Calculated properties

We ran r²SCAN on the (211) surface of Pd2TmSi (space group Pnma) and found that its surface energy is 1.5 J/m2.
When the (001) surface of AgCsTe2 (space group C2/m) is calculated with r²SCAN+rVV10, the surface energy is 0.2 J/m2.
When the (041) surface of Bi2Au2Ca3 (space group Cmmm) is calculated with r²SCAN, the surface energy is 0.7 J/m2.
When the (201) surface of MnCo3Ge2 (space group Pmma) is calculated with r²SCAN, the surface energy is 1.3 J/m2.